* HfZrN2O (I4mm): hybrid DFT (HSE06) mixing enthalpy with respect to I4/mmm Zr2N2O and I4/mmm Hf2N2O 1.352 meV per atom
* Ag2H2F5 (Immm): r²SCAN+SOC calculated band gap 0.0 eV
* Ba6Sr2Pd (Fm-3m): DFT-PBEsol VRH shear modulus G 5.67 GPa, modulus of elasticity (Hill average) 14.51 GPa, elastic stiffness constant C11 14.40 GPa, elastic stiffness constant C12 9.26 GPa, elastic stiffness constant C44 9.56 GPa, VRH Poisson's ratio 0.280
* Ir7Rh (Fm-3m), gold-for-iridium substitution (Au_Ir) (next to 10 Ir and 2 Rh), 1 of 28 replaced: TM D(E) averaged from about 0.4 eV below to about 0.4 eV above EF 0.995 states/eV per atom
* BaPt4In (F-43m), cesium-for-barium substitution (Cs_Ba), 1 of 4 replaced: rev-vdW-DF2 D(E) averaged from about 0.4 eV below to about 0.4 eV above EF 0.456 states/eV per atom
* lithium hafnium chloride (R-3), sheet, number of layers: 2: rVV10 conduction band minimum below the vacuum level 4.1 eV
* TiNbMn4 (P-3m1): DFT-PBEsol bulk elastic modulus 253 GPa
* CsGdTe4(100) surface (P4/nbm), 10.2-Å-thick slab: HISS calculated band gap 1.7 eV
* Cd2GeSe4 (I-4): DFT (r2SCAN) cell length a 5.749 Å, cell parameter along the c axis 11.49 Å
* CaS2C2O6F6 (R-3), sheet, number of layers: 2: DFT (LDA) cleavage energy 0.2 J/m^2
* BaAg2SiSTe3 (Cm), Sb substituting for Si, 1 in 4: DFT (r2SCAN) calculated largest spacing between adjacent energy levels near the Fermi level 0.519 eV, calculated energy gap between occupied and unoccupied states 0.000 eV
* BeZn2Te3(100) surface (Imm2), 4.2-Å-thick slab: PBEsol+D3 ionization energy 5.5 eV
* Ti4Si2CN (P-3m1), neutral vacant titanium site (Va_Ti) (next to 3 N), relative to the pure elements, supercell of 32 atoms: vdW-DF-cx (remark: doubtful: it includes the strain energy of another functional's geometry) E_form 3.5 eV
* BaRuIrAs2(100) surface (I-4m2), 8.2-Å-thick slab: DFT (r2SCAN) vacuum work function 3.9 eV
* NiAg3Cu2Al8 (Pm): DFT (r2SCAN) D(E) averaged from about 0.4 eV below to about 0.4 eV above EF 0.320 states/eV per atom
* Ba2CuO3 (Immm), Ge substituting for Cu, 1 in 5: hybrid DFT (HSE06) D(E) averaged from about 0.4 eV below to about 0.4 eV above EF 0.048 states/eV per atom